Q: What does r²SCAN+rVV10 with HSE06 band edges give for a C2/m In2Si2O7 (110)/I-4 InPS4 (100) junction?
A: The valence band discontinuity ΔEv (positive if higher in In2Si2O7) is -1.26 eV and the conduction band discontinuity ΔEc (positive if higher in In2Si2O7) is 0.0551 eV.

Q: What does DFT-r2SCAN give for ThTaN3 in No. 62?
A: The formation energy from the elements is -1.71 eV/atom.

Q: What does r²SCAN+rVV10 with HSE06 band edges give for a R-3m Bi2GeTe4 (0001)/P-3m1 SrMg2N2 (0001) junction?
A: The valence band discontinuity ΔEv (positive if higher in Bi2GeTe4) is -0.230 eV and the conduction band discontinuity ΔEc (positive if higher in Bi2GeTe4) is -2.83 eV.

Task: estimate the DFT-r2SCAN result for the interface between Li and ZnTe (001).
Answer: areal energy density of the interface -3.26 J/m^2

Task: estimate the r²SCAN+rVV10 result for R-3m Ba3Nb2O8 (0001) with a P-3m1 La2O3 (0001) overlayer.
Answer: interfacial work of separation 0.712 J/m^2, minimum atom–atom distance between film and substrate 2.46 Å and interfacial dipole shift 1.82 eV

Task: estimate the r²SCAN+rVV10 with HSE06 band edges result for P63/mmc MnTe(0001) on F-43m ZnSe(111)A.
Answer: valence band discontinuity ΔEv (positive if higher in MnTe) 1.72 eV and conduction band discontinuity ΔEc (positive if higher in MnTe) 0.443 eV

Q: What does r²SCAN+rVV10 give for Fm-3m Cu (100) with a Pnma Ir3Si4 (100) overlayer?
A: The interfacial work of separation is 3.03 J/m^2, the minimum atom–atom distance between film and substrate is 2.18 Å and the Φ(Ir3Si4) − Φ(Cu) is 0.293 eV.

Q: What does r²SCAN+rVV10 with HSE06 band edges give for a F-43m GaAs (100)/P4mm PbTiO3 (100) junction?
A: The valence band discontinuity ΔEv (positive if higher in GaAs) is 1.82 eV and the conduction band discontinuity ΔEc (positive if higher in GaAs) is 0.268 eV.